DFT results

r2SCAN+rVV10 run on Na-Sr-Zr-Zn compound NaSr2Zr2Zn8 [No. 160] finished: net spin moment = 0.00 μB/atom
r2SCAN run on ZnCsPH4Br4 [No. 14] finished: net spin moment = 0.00 μB/atom
r2SCAN run on TiAl23GdSi5O48 [No. 6] (remark: the magnetic order is undecided) finished: net spin moment = 0.09 μB/atom
r2SCAN+rVV10 run on InTa3S6 (indium tantalum sulfide) [No. 189] finished: net spin moment = 0.00 μB/atom
r2SCAN run on Mg8ZrHg7 [Pmm2] finished: net spin moment = 0.00 μB/atom
r2SCAN+rVV10 run on nitrogen sesquioxide [No. 113] finished: net spin moment = 0.00 μB/atom
r2SCAN run on SnGeO4 [No. 109] finished: net spin moment = 0.00 μB/atom
HSE06 run on Ra3SnO (radium tin oxide) [No. 194] finished: net spin moment = 0.00 μB/atom
r2SCAN run on Zn15In2O18 [Amm2] finished: net spin moment = 0.00 μB/atom
HSE06 run on Zr3Ru12AlC4 (zirconium ruthenium aluminum carbide) [No. 123] finished: net spin moment = 0.00 μB/atom
r2SCAN run on LiPO3NH3 [No. 146] finished: net spin moment = 0.00 μB/atom
r2SCAN run on MnFe3Al4 [P4/mmm] finished: net spin moment = 0.07 μB/atom
HSE06 run on Be2SeS [No. 160] finished: net spin moment = 0.00 μB/atom
r2SCAN run on niobium subcarbide [No. 166] finished: net spin moment = 0.00 μB/atom
r2SCAN run on BaNiO2 (barium nickel oxide) [No. 63] finished: net spin moment = 0.00 μB/atom
r2SCAN run on Nb4Mo7Au6Si20 (niobium molybdenum gold silicide) [No. 139] finished: net spin moment = 0.00 μB/atom
r2SCAN+rVV10 run on BiIn2Te4 (bismuth indium telluride) [No. 87] finished: net spin moment = 0.00 μB/atom
HSE06 run on Sn15Ti8TeO48 [No. 8] finished: net spin moment = 0.00 μB/atom
r2SCAN run on Cu2InS3 (copper indium sulfide) [No. 9] finished: net spin moment = 0.00 μB/atom
HSE06+D3 run on Li3(CO3)(OH) [No. 2] finished: net spin moment = 0.00 μB/atom
r2SCAN run on PaGe2 (protactinium germanide) [No. 63] finished: net spin moment = 0.00 μB/atom
PBE0 run on GdY2Sc2ZrO12 [No. 8] finished: net spin moment = 0.00 μB/atom
r2SCAN+D4 run on Ga2SiS2 [P-3m1] finished: net spin moment = 0.00 μB/atom
PBEsol run on Au-Al-Pb compound Au2Al3Pb [No. 164] finished: net spin moment = 0.00 μB/atom
r2SCAN run on Bi3Ti3O11 [Pn-3] finished: net spin moment = 0.00 μB/atom
r2SCAN run on Ag3As2O7 [No. 62] finished: net spin moment = 0.05 μB/atom
HSE06 run on Ca5MgSnO8 (calcium magnesium tin oxide) [No. 71] finished: net spin moment = 0.00 μB/atom
r2SCAN run on AgTa2Re2O12 (silver tantalum rhenium oxide) [No. 5] finished: net spin moment = 0.00 μB/atom
r2SCAN run on BaCa6O17P4 [No. 166] finished: net spin moment = 0.00 μB/atom
r2SCAN run on Zn2Be4Na3K3P6 [No. 12] finished: net spin moment = 0.00 μB/atom
HSE06 run on CaSnN2 (calcium tin nitride) [No. 166] finished: net spin moment = 0.00 μB/atom
PBEsol run on Pd-Ga-Sn compound PdGaSn [No. 216] finished: net spin moment = 0.00 μB/atom